First-principles data

crystal	symmetry	system	functional	result
PdIrGe2	No. 31	neutral interstitial B, 32-atom cell	r²SCAN+SOC	electronic density of states near the Fermi level (within about 0.4 eV) 0.286 states/eV per atom
ordered In0.5Al0.5Se(100)	No. 15	12.0 Å film	BLYP	ionization potential 4.92 eV
Y7FeI12	R-3	Ti substituting for Y (6-fold site), 1 in 14	r²SCAN0	computed largest energy gap near the Fermi level 1.070 eV; computed occupied-unoccupied gap 1.070 eV; total spin moment per cell 1 Bohr magnetons; maximum site-projected spin moment 2.186 Bohr magnetons
Ni2TiSc	No. 123	-	MACE-MPA-0 (machine-learned potential)	ΔH_f -0.44 eV per atom